The (0001) surface of A-type gadolinium oxide (17.9 Å film) was studied in PBE, where its surface energy equals 0.71 J/m2.

The neutral point defect Se(Cu) in rhombohedral CuZnSe2 (R3m) (28-atom cell, from the pure elements) was studied in PBEsol, where its formation energy equals 0.87 eV.

NaCuSe (P4/nmm) was studied in PBEsol, where its formation energy equals -0.59 eV/atom.

The (110) surface of cubic Li2ZnGe (F-43m) (4.3 Å film) was studied in LDA (remark: doubtful), where its density of states within about 0.2 eV of the Fermi level equals 0.106 states/eV per atom.

In the lab, AlAs (F-43m) shows an ionisation energy of 6 eV. The (110) surface of aluminum arsenide (8.1 Å film) was studied in PBEsol, where its ionization energy equals 5.44 eV.

The (100) surface of Zn5S4Te (I-4m2) (5.8 Å film) was studied in LDA, where its electron affinity equals 4.01 eV.

The (11-20) surface of hexagonal HfMoN2 (P-6m2) (7.3 Å film) was studied in r²SCAN, where its work function equals 3.14 eV.

The (11-20) surface of B2AsSb (R3m) (3.5 Å film) was studied in PBE+D4, where its electron affinity equals 3.94 eV.

The neutral point defect V(P) (next to 1 Ga and 3 In) in CuPt-ordered InGaP2 (28-atom cell, from the pure elements) was studied in PET-OMat-S (machine-learned potential), where its formation energy equals 1.72 eV.

Within HSE06@PBE, the (11-20) surface of AgSbSeTe (P3m1) (4.2 Å film) is found to have an ionization energy of 5.54 eV.

Within PBE0@PBE, the (010) surface of CaZnF4 (Cmmm) (14.1 Å film) is found to have an electron affinity of 2.60 eV.

Within PBEsol, MnCo3B4 (Pm) is found to have a formation energy of -0.45 eV/atom.